Simulation summary

RPBE on r²SCAN geometries gives a silver interstitial in ruthenium monosilicide (space group #221) (remark: not checked against measurements; it pushes an atom of Si off its site) a solution energy of Ag relative to bulk Ag of 7.62 eV. r2SCAN meta-GGA predicts that an W atom dissolved interstitially in amorphous GeS2 (q = +4, E_F = E_g/2 above the VBM, average of the lowest-energy sites of all cells) (remark: not checked against measurements; a learned potential made the glass; the guest binds to a flaw of the glass in some cells) has a solution energy relative to bulk W of 4.20 eV and a solution energy relative to a free W atom of -3.73 eV.